Computed values

With r2SCAN+rVV10, we obtain for the band of the rock of CH3 bonded to Al (the higher in wavenumber of 2 such; 3 modes per cell) at the reacting site after the step O-SiMe3* + [AlMe2(OiPr)]2 → O-Al2Me3(OiPr)2* + SiMe4 (earlier: SiMe3(NMe2) binds at O-H and loses NMe2 as HNMe2) on hydroxylated α-cristobalite SiO<sub>2</sub>(101) (single silanols, 4.9 OH/nm²) (cell area 1.6 nm²) (remark: such values missed their lab check in r2SCAN+rVV10; the product may have lower forms; less sure, as it couples to atoms that were held) an intensity-weighted mean harmonic frequency of 734 cm⁻¹.
Calculations on the band of the antisymmetric N-H stretch of weakly hydrogen-bonded NH2 bonded to Si (the higher in wavenumber of 2 such; one mode per cell) at the reacting site after the step N-H* + HfI4 → N-HfI3* + HI on β-Si<sub>3</sub>N<sub>4</sub>(0001) covered with NH<sub>2</sub> (6.0 nm⁻²) and NH (6.0 nm⁻²) (cell area 1.5 nm²) with r2SCAN+rVV10 (remark: such values missed their lab check in r2SCAN+rVV10; the product may have lower forms) yield a vibrational frequency in the harmonic approximation of 3619 cm⁻¹ and a harmonic frequency ω of the deuterated analog (D for H) of 2660 cm⁻¹.
Calculations on the band of the bend of OH bonded to two Hf (mixed with the Hf-O stretch of OH bonded to two Hf; the lower in wavenumber of 2 such; one mode per cell) at the reacting site before the step O-HfCl3* + H2O → O-HfCl2(OH)* + HCl (earlier: HfCl4 binds at O-H and loses Cl as HCl) on hydroxyl-terminated monoclinic HfO<sub>2</sub>(-111) with 2.3 terminal and 2.3 bridged OH per nm² (cell area 1.3 nm²) with rev-vdW-DF2 (remark: such values missed their lab check in r2SCAN+rVV10) yield a vibrational frequency in the harmonic approximation of 477 cm⁻¹.